amorphous InGaZnO4 (cooled at 3 K/ps), O atom (bonded to 2 In, 1 Ga and 1 Zn; 3.61 Å from the defect) at interstitial H (charge -1; as a hydroxyl; nearest metals Ga at 2.2 Å, In at 2.5 Å, Zn at 2.6 Å, Ga at 2.7 Å and Ga at 2.8 Å) by DFT-r2SCAN (remark: such values missed their lab check; a learned potential made the glass; it may ionize in a larger cell; metals trap two of the electrons, and in HSE06 such forms are almost never as stable as charge +1; includes a lasting rearrangement of the glass) -> oxygen-17 quadrupolar coupling C_Q -3.86 MHz, asymmetry parameter η of the electric field gradient tensor 0.26